Computed values

compound	space group	case	theory	result
AgCuMgSiS₄	#7	-	DFT-r2SCAN	shear modulus 24 GPa; E 63 GPa
Ag₂HgSnTeSe₃	#8	-	DFT-HSE06	computed direct gap E_g^dir 0.26 eV
Ta₂B	#140	-	DFT-r2SCAN	degree of current spin polarization (negative when minority-spin dominated) 0.00 %; minimum directional plasma frequency 3.68 eV; plasma frequency maximized over polarization directions 6.03 eV; resistivity × mean free path (ρλ) 12.4 10⁻¹⁶ Ω m²; ρλ along the best axis 7.6 10⁻¹⁶ Ω m²; (ρλ)_max (worst axis) 18.3 10⁻¹⁶ Ω m²
K₂ZnTe₂	#72	-	r²SCAN+rVV10	magnetic moment 0.00 μB/atom
Ca2AgTaO6	P21/m	-	DFT-HSE06	computed direct gap E_g^dir 1.87 eV
ordered Mg₀.₅Hg₀.₂₅Zn₀.₂₅S	#121	temperature: 300	DFT-HSE06	c-axis κ_l at T = 300 K obtained by solving the BTE at the HSE06 level 3.77 W/m·K
MgBe2Te3	Cc	-	r²SCAN, harmonic	min ω_opt(Γ) (r2SCAN, < 0 if imaginary) 59 cm-1; highest Γ-point phonon frequency without LO-TO splitting (r2SCAN) 453 cm-1; lowest phonon frequency at cell-doubling wave vectors from r2SCAN (negative values denote imaginary modes) 44 cm-1; phonon ω_min (r2SCAN, negative if imaginary, else 0) 0 cm-1; upper limit of the r2SCAN phonon spectrum 482 cm-1; r²SCAN mean phonon frequency 230 cm-1
Sc₂GeTe₄	#12	temperature: 600, bands: hse06, carriers: holes, doping: 19	AMSET without the carriers' screening of phonons (r²SCAN's bands fitted to HSE06's, with spin-orbit coupling)	thermoelectric power from AMSET for 10¹⁹ holes/cm³ at 600 K 365 μV/K; (S²σ)_max for hole doping (AMSET, T = 600 K) 13.2 μW/(cm K²); maximum p-type power factor along the best axis at 600 K from AMSET 23.4 μW/(cm K²); ratio of the maximum p-type power factor along the best axis to the worst-axis power factor at the same carrier concentration (AMSET, 600 K) 5.9; p-type zT_max at 600 K for an assumed κ_lat 0.43